- the Σ5 (001) twist grain boundary in C11b WSi2: PBEsol+SOC + Landauer transport (remark: the same calculation in r2SCAN missed its lab check on pure metals' clean boundaries; a lower structure may exist; sensitive to the cell, as the crystal has few channels) RA 14.7 fΩ m², average electron reflection coefficient 68.3 %, conductance per area from the Landauer formula 0.04638 ×10¹⁵ S/m²